DFT (PBEsol) gives SrAlSn3 [I4mm] a calculated E_gap of 0.00 eV.
PET-MAD-S 1.6 (machine-learned potential) predicts that YAu2Al2 [I4/mmm] has a bulk modulus B_0 of 107 GPa.
rSCAN predicts that Cs4ZnP2 [R-3m] (-0.8% biaxial strain in the (0001) plane) has a calculated minimum direct energy gap of 1.460 eV.
vdW-DF3-opt2 predicts that ordered Hf0.5Zr0.5Si0.5Ge0.5O4 [I-4m2] has a θ_D^el of 584.7 K.
TM gives Ga2SnTe [I-42d] an electron effective mass m* of 0.02 m_e.
vdW-DF-C09 predicts that NbRuIrCu [Pmmm] has a mean density of states in a window of roughly ±0.2 eV centred on E_F of 0.890 states/eV per atom and an average Fermi velocity of 2.862 10⁵ m/s.
B1WC gives BeMg4S5 [I-4m2] a calculated E_gap of 4.46 eV.
HSE06 hybrid DFT predicts that Fr2CsCuF6 [Fm-3m] has a lowest zone-centre optic mode frequency (negative when imaginary) of 14.83 1/cm.
r2SCAN meta-GGA gives ordered Ga2.5Al0.5NSb2 [P3m1] a ΔH_f of 0.11 eV atom⁻¹.
DFT (PBEsol) gives Sr3CuAg2As3 [R32] (2 GPa) (remark: without LO-TO splitting) a highest Γ-point phonon frequency of 237 1/cm.
vdW-DF3-opt2 gives InHfSb [P4/nmm] an atomic volume of 24.0 Å3/atom.
DFT (PBEsol) predicts that Zr2Mo [C2/m] has a mean density of states in a window of roughly ±0.2 eV centred on E_F of 1.315 states/eV per atom, an average Fermi velocity of 3.446 10⁵ m/s, an isotropically averaged Drude plasma energy of 5.364 eV and a directionally averaged resistivity–mean free path product of 7.450 10⁻¹⁶ Ω m².
r2SCAN meta-GGA gives AlBP2 [P3m1] (at 6 GPa) a calculated minimum direct energy gap of 1.737 eV.
r2SCAN meta-GGA predicts that SrRuSn3 [I4mm] has an atomic volume of 25.9 Å3/atom.
HSE06 hybrid DFT predicts that Ca2H2BrI [P4mm] (lattice fixed to that of Sr2H2BrI) has a calculated minimum direct energy gap of 4.532 eV.
SCAN+rVV10 gives Cr2FeAl [Pmmm] ((001) in-plane biaxial strain of -1.2%) (remark: doubtful) an atomic volume of 12.2 Å3/atom.
In experiments on GaN (P63mc), the Debye temperature is 600 K (298 K). r2SCAN meta-GGA gives wurtzite gallium nitride a θ_D^el of 631.1 K.
DFT (PBEsol) gives B2GaAl2N5 [I-4m2] an electron effective mass m* of 0.52 m_e.
DFT (PBEsol) gives K2AuCoO4 [Pm] a ΔH_f of -1.05 eV atom⁻¹.
vdW-DF3-opt1 predicts that PdCu2Al [P4/mmm] has a ΔH_f of -0.41 eV atom⁻¹.
HISS predicts that PbCdSSe [P6_3mc] (lattice fixed to that of HgCdSSe) has a calculated minimum direct energy gap of 1.886 eV.
r2SCAN meta-GGA predicts that Ca4PdPtAu2P4 [Imm2] has a density of 6.649 g/cm³, a nearest-neighbor distance averaged over all atoms of 2.620 Å, a unit cell dimension a of 4.137 Å, a lattice parameter b of 16.50 Å, a cell parameter along the c axis of 7.167 Å and an average bond length from Pd to its 3 closest atoms of 2.404 Å.
DFT (PBEsol) predicts that Cs2NaTaTe3Se [Cm] has a static dielectric constant of 8.3.
HSE06 hybrid DFT predicts that h-ZrRuP [P-62m] has an atomic volume of 15.0 Å3/atom.